Calculated properties

InBPSb (112̄0) (P3m1), slab thickness = 7.9 Å by DFT-PBE → ionization potential (IP) 4.7 eV
WMoSeTe₃ (Pm), 2D sheet, 1-layer slab by PBE0@PBE (remark: doubtful) → ionization potential (IP) 5.5 eV
BP (P6₃/mmc), 2D sheet, layer count 3 by DFT-r2SCAN → ionization potential (IP) 5.3 eV
Ag₃In₂BiO₆ (010) (C2/m), slab thickness = 15.3 Å by vdW-DF-cx → ionization potential (IP) 5.0 eV